8-formula-unit perovskite SrHfO3 cell containing 2 Nd in place of Sr and 1 vacant Sr site, lowest in energy of the configurations tested, no applied stress, space group Pm by r2SCAN+rVV10 (remark: not checked against measurements) => mean bond length of Nd 2.528 Å, shortest bond of Nd 2.393 Å, effective coordination number of Nd 8, largest displacement of Nd from its ideal site 0.29 Å, mean bond length of Sr 2.657 Å, shortest bond of Sr 2.459 Å